DFT results

Formula; Case; Method; Remark; Result
dried amorphous SiO2, with strained, exposed Si and 1.4 free OH per nm²; reaction GeCl4 → GeCl3* + Cl* (opening one of the surface's Si-O bonds), 1.45 nm² cell, gas at 10 Pa; transition-state theory on ωB97M-V//r2SCAN+rVV10; "r2SCAN+rVV10 missed its lab check on sticking probabilities; one patch of a glass that a learned potential made; the slab has a lower form; with estimated vibrations"; base-10 logarithm of the unimolecular rate constant from the adsorbed state in s⁻¹ at 250 °C 6.2
amorphous Al2O3 film surface with an areal OH density of 7.2/nm²; "reaction O-H* + Ru(tmm)(CO)3 → O-Ru(CO)3(tmm·H)* (Ru(tmm)(CO)3 = tricarbonyl(trimethylenemethane)ruthenium) at a full inhibitor layer of ethanol (bound by EtOH + OH* → C2H5O* + H2O; 5.4 per nm²), 1.11 nm² surface unit cell, gas-phase pressure of 10 Pa"; transition-state theory on HSE06-D3(BJ)//r2SCAN+rVV10; "not checked against measurements; from a constrained structure, not a true saddle; one patch of a glass that a learned potential made; the slab has a lower form; with estimated vibrations"; base-10 logarithm of the unimolecular rate constant from the adsorbed state in s⁻¹ at 250 °C -32.9
amorphous Ta2O5 with 4.7 OH per nm²; "reaction [C5H7O2]* + Ru(EtCp)2 → EtCp* + [C5H7O2]Ru(EtCp)* (Ru(EtCp)2 = bis(ethylcyclopentadienyl)ruthenium) at a full inhibitor layer of acetylacetone (enol) (bound by Hacac + OH* → C5H7O2* + H2O; 3.1 per nm²), less one molecule per cell,, 1.27 nm² cell, gas at 10 Pa"; transition-state theory on HSE06-D3(BJ)//r2SCAN+rVV10; "not checked against measurements; a lower path may exist; from a constrained structure, not a true saddle; one patch of a glass that a learned potential made; the constraint may raise the top; the slab has a lower form; with estimated vibrations"; base-10 logarithm of the unimolecular rate constant from the adsorbed state in s⁻¹ at 250 °C -32.2
a-Si3N4 with 4.3 NH2/nm² and 4.3 NH/nm²; "reaction [C6H4N3]* + Ru(EtCp)2 → EtCp* + [C6H4N3]Ru(EtCp) (Ru(EtCp)2 = bis(ethylcyclopentadienyl)ruthenium) at a full inhibitor layer of benzotriazole (bound by benzotriazole + NH2* → C6H4N3* + NH3; 3.4 per nm²), less one molecule per cell,, 1.16 nm² surface unit cell, gas-phase pressure of 10 Pa"; transition-state theory on ωB97M-V//r2SCAN+rVV10; "not checked against measurements; from a constrained structure, not a true saddle; its edge-sharing tetrahedra may be unusually reactive; one patch of a glass that a learned potential made; the slab has a lower form; with estimated vibrations"; base-10 logarithm of the unimolecular rate constant from the adsorbed state in s⁻¹ at 250 °C -40.6
hydroxylated monoclinic ZrO2(-111), with 4.5 bridging OH per nm²; "reaction Ru(tmm)(CO)3 → Ru(tmm)(CO)2* + CO (Ru(tmm)(CO)3 = tricarbonyl(trimethylenemethane)ruthenium) at a full inhibitor layer of bis(dimethylamino)dimethylsilane (bound by SiMe2(NMe2)2 + H* → SiC4H12N* + C2H7N; 2.3 per nm²), 1.33 nm² cell, gas at 10 Pa"; transition-state theory on rev-vdW-DF2//r2SCAN+rVV10; "not checked against measurements; from a constrained structure, not a true saddle; the reference layer relaxed to a lower form; with estimated vibrations"; base-10 logarithm of the unimolecular rate constant from the adsorbed state in s⁻¹ at 250 °C -44.3
amorphous HfO2 with 6.7 OH per nm²; "reaction O-H* + HfCp(NMe2)3 → O-Hf(C5H5)(NMe2)2* + HNMe2 (HfCp(NMe2)3 = (cyclopentadienyl)tris(dimethylamido)hafnium) at a full inhibitor layer of isopropanol (bound by iPrOH + OH* → C3H7O* + H2O; 5.0 per nm²), less one molecule per cell,, 1.19 nm² cell, gas at 10 Pa"; transition-state theory on ωB97M-V//r2SCAN+rVV10; "not checked against measurements; from a constrained structure, not a true saddle; one patch of a glass that a learned potential made; with estimated vibrations"; base-10 logarithm of the unimolecular rate constant from the adsorbed state in s⁻¹ at 250 °C -32.3
bare Co(0001) slab; "reaction MoO2Cl2 → MoO2Cl* + Cl* at a full inhibitor layer of acetic acid (bound by AcOH → C2H3O2* + ½ H2; 6.8 per nm²), 1.47 nm² surface unit cell, gas-phase pressure of 10 Pa"; transition-state theory on optB88-vdW//r2SCAN+rVV10; "not checked against measurements; from a constrained structure, not a true saddle; the adsorbed precursor is ionized, so this holds only at about one per cell; the top may be a constrained point on the way into the layer; with estimated vibrations"; base-10 logarithm of the unimolecular rate constant from the adsorbed state in s⁻¹ at 400 °C 3.5
bare Cu(111) slab; "reaction Hf(NMe2)4 → Hf(NMe2)3* + NMe2* (Hf(NMe2)4 = tetrakis(dimethylamido)hafnium) at a full inhibitor layer of (dimethylamino)dimethyl(octyl)silane (bound by SiMe2(nOct)(NMe2) → SiC12H28N* + ½ H2; 1.3 per nm²), 1.48 nm² surface unit cell, gas-phase pressure of 10 Pa"; transition-state theory on optB88-vdW//r2SCAN+rVV10; "not checked against measurements; an unconfirmed saddle; the inhibitors move aside, over an unknown barrier; with estimated vibrations"; base-10 logarithm of the unimolecular rate constant from the adsorbed state in s⁻¹ at 250 °C -3.9
native oxide of tungsten, modeled as amorphous WO3 with 4.1 OH per nm²; "reaction Ru(tmm)(CO)3 → Ru(tmm)(CO)2* + CO (Ru(tmm)(CO)3 = tricarbonyl(trimethylenemethane)ruthenium) at a full inhibitor layer of butylphosphonic acid (bound by BuPO3H2 + OH* → PC4H10O3* + H2O; 1.4 per nm²), 1.46 nm² surface unit cell, gas-phase pressure of 10 Pa"; transition-state theory on optB88-vdW//r2SCAN+rVV10; "not checked against measurements; an unconfirmed saddle; one patch of a glass that a learned potential made; with estimated vibrations"; base-10 logarithm of the unimolecular rate constant from the adsorbed state in s⁻¹ at 250 °C -2.7
bare Mo(110) slab; "reaction MoO2Cl2 → MoO2Cl* + Cl* at a full inhibitor layer of butylamine (bound by BuNH2 → C4H10N* + ½ H2; 5.9 per nm²), less one molecule per cell,, 1.54 nm² surface unit cell, gas-phase pressure of 10 Pa"; transition-state theory on optB88-vdW//r2SCAN+rVV10; "not checked against measurements; from a constrained structure, not a true saddle; the adsorbed precursor is ionized, so this holds only at about one per cell; the inhibitors move aside, over an unknown barrier; the rate leaves out the wait in a deeper state, so may be far too fast; the top may be a constrained point on the way into the layer; with estimated vibrations"; base-10 logarithm of the unimolecular rate constant from the adsorbed state in s⁻¹ at 400 °C 1.8
H-capped silicon (100)-(2×1) surface, one H on each atom of the dimers; reaction SiH3(NSi2H6) → SiH3* + NSi2H6* (opening one of the surface's Si-Si bonds), 1.18 nm² surface unit cell, gas-phase pressure of 10 Pa; transition-state theory on ωB97M-V//r2SCAN+rVV10; "r2SCAN+rVV10 missed its lab check on sticking probabilities; with estimated vibrations"; base-10 logarithm of the unimolecular rate constant from the adsorbed state in s⁻¹ at 250 °C -7.0
bare W(110) slab; "reaction [C8H20NSi]* + Hf(NMe2)4 → NMe2* + [C8H20NSi]Hf(NMe2)3* (Hf(NMe2)4 = tetrakis(dimethylamido)hafnium) at a full inhibitor layer of butyl(dimethylamino)dimethylsilane (bound by SiMe2(nBu)(NMe2) → SiC8H20N* + ½ H2; 2.0 per nm²), 1.48 nm² surface unit cell, gas-phase pressure of 10 Pa"; transition-state theory on rev-vdW-DF2//r2SCAN+rVV10; "not checked against measurements; from a constrained structure, not a true saddle; with estimated vibrations"; base-10 logarithm of the unimolecular rate constant from the adsorbed state in s⁻¹ at 250 °C -20.7